Calculated properties

compound	symmetry	system	method	remark	result
(0001) surface of AlN with three fluorine atoms for every four outermost aluminum atoms	-	surface F atom (bonded to H and Al; donating an H bond to Br; level with the adsorbate-free surface's top heavy atom) beside reacted HBr (split into Br (on Al) and H (on F)), coverage 1.00 per nm²	r²SCAN+rVV10	the slab has an unscreened polarization field; other products may be lower	bond length F-H 1.05 Å; bond length F-Al 1.82 Å; hydrogen-bond length from H to its acceptor (donated to Br) 1.84 Å
hydroxylated anatase TiO2(001), with 4.7 terminal OH per nm²	-	reaction OH* + MeSO3H → O3SMe* + H2O (surface group's replacement), 1.28 nm² cell	ωB97M-V//r²SCAN+rVV10	not checked against measurements; a higher saddle may lie on the way; the saddle covers only a later part of the step	activation barrier (from the start of the path) 0.15 eV; transition-state energy (relative to the separated reactants) -1.28 eV; overall barrier (largest rise from any state to a later one, desorption included) 0.81 eV
amorphous SiO2 with 4.1 OH per nm²	-	band of the O-H stretch of hydrogen-bonded OH bonded to Si (the lower in wavenumber of 2 such; one mode per cell) at the reacting site before the step O-H* + SiMe3(OEt) → O-SiMe2(OEt)* + CH4, 1.5 nm² cell	PBEsol	one small patch, and a learned potential made the glass	mean length of the stretching bonds 1.000 Å
the reaction Si2Cl6* → SiCl2SiCl3* + Cl* on Si-terminated CoSi2(111) precovered with 16.1 Si per nm²	-	1.12 nm² cell	harmonic transition-state theory on r²SCAN+rVV10//rev-vdW-DF2	the same calculation in rev-vdW-DF2 missed its lab check on clean surfaces' barriers; may be too fast, as any rise to the separated fragments isn't counted	log10 of the forward rate constant in s⁻¹ (200 °C) 3.3; log10 of the forward rate constant in s⁻¹ (300 °C) 4.8; log10 of the forward rate constant in s⁻¹ (400 °C) 5.9; log10 of the reaction probability per collision from the gas (300 °C) -8.4
Co on Si's site near the interface of pseudomorphic Si0.75Ge0.25 on Si(001)	-	2.1 Å into the Si0.75Ge0.25 from interface 1, at a site bonded to 4 Si	HSE06	one site in one model	vertical level above valence band of Si0.75Ge0.25 (charge -1 to -2) 0.81 eV; relaxation energy after the vertical transition (charge -1 to -2) 0.11 eV; vertical level above valence band of Si0.75Ge0.25 (charge -2 to -1) 0.58 eV; relaxation energy after the vertical transition (charge -2 to -1) 0.11 eV; mass-weighted displacement ΔQ between the charge states (-1/-2) 1.8 amu^½ Å
amorphous In-Ga-Zn-O (In:Ga:Zn = 2:3:1)	-	Ga atom (neighbours O at 1.81, 1.87 and 1.89 Å; H at 1.61 Å; nearest metal Zn at 3.01 Å; 1.61 Å from the defect) at an O vacancy holding one H (charge +1; as H on metal; the missing O was bonded to 2 In, 1 Ga and 1 Zn; nearest metals Ga at 2.1 Å, In at 2.2 Å, Zn at 2.3 Å, In at 2.9 Å and Ga at 3.5 Å)	r2SCAN	such values missed their lab check; a learned potential made the glass	quadrupole coupling C_Q of ⁷¹Ga 21.6 MHz; field-gradient asymmetry η 0.59
unsupported (201) nanosheet comprising 8 cationic layers of antipolar Pbca-Hf0.5Zr0.5O2	-	indexed on a 10.0 × 5.2 × 5.1 Å cell, Hf and Zr in alternate planes, with 6 H2O taken up on each face per 75 Å² cell	r²SCAN+rVV10	not checked against measurements; some molecules are loosely bound and turn easily; sensitive to the arrangement of H; the k-mesh can miss a band edge	ionisation energy (face with the higher vacuum level) 6.85 eV; ionisation energy (face with the lower vacuum level) 6.63 eV; electron affinity (face with the higher vacuum level) 2.40 eV; electron affinity (face with the lower vacuum level) 2.17 eV; calculated band gap (counting any surface states) 4.45 eV
α-Al2O3(0001), hydroxylated, 15.3 bridging OH groups/nm²	-	reaction O-H* + Ga2Cl6 → O-Ga2Cl5* + HCl (first ligand exchange), 1.37 nm² cell	RPBE//r²SCAN+rVV10	not checked against measurements; a bond of the adsorbed molecule has already changed	adsorption energy before reaction (negative if bound) -0.47 eV
H loss from cyclo[C(CH2)CHCHCHCH]* to the surface, giving cyclo[C(CH)CHCHCHCH]* + H*, on Ir(100)	-	-	optB88-vdW//rev-vdW-DF2	the same calculation in rev-vdW-DF2 missed its lab check	activation barrier from the adsorbed reactant 0.91 eV; energy of the transition state relative to the gas-phase reactant -3.24 eV
IrSi	Pnma	interstitial Sb	RPBE on r²SCAN geometries	not checked against measurements; it pushes an atom of Si off its site	solution energy (against bulk Sb) 2.84 eV
the aqueous oxidation of the Si-As bond of SiH2(OH)-AsH2 (a cluster model of arsenic-doped silicon) by H2O2 with HF	-	3 further explicit waters, etchant at 1 mol/L, its parts already together, an alternative to the lowest path found, multistep oxidation	ωB97M-V/SMD//B3LYP-D4	this method missed its lab check	Gibbs energy barrier at 25 °C (largest rise from the reactants or any minimum reached first) 88.3 kJ/mol
abstraction TaI5(g) + GeH3(g) → TaI4(g) + GeH3I(g)	-	-	collision theory for hard spheres 5 Å across	not checked against measurements; no saddle was found, and the real rate may be far lower	log10 of an upper bound on the rate constant in cm³ molecule⁻¹ s⁻¹ (100 °C, high-pressure limit) -9.6; log10 of an upper bound on the rate constant in cm³ molecule⁻¹ s⁻¹ (200 °C, high-pressure limit) -9.5; log10 of an upper bound on the rate constant in cm³ molecule⁻¹ s⁻¹ (300 °C, high-pressure limit) -9.5; log10 of an upper bound on the rate constant in cm³ molecule⁻¹ s⁻¹ (400 °C, high-pressure limit) -9.4